Calculated properties

adsorbed HCOOH on Mo(110)
functional: RPBE//rev-vdW-DF2
remark: the same calculation in rev-vdW-DF2 missed its lab check on binding energies
Gibbs adsorption energy within the harmonic approximation at 200 °C and 10 Pa: 0.65 eV
Gibbs adsorption energy within the harmonic approximation at 300 °C and 10 Pa: 0.92 eV
Gibbs adsorption energy within the harmonic approximation at 400 °C and 10 Pa: 1.19 eV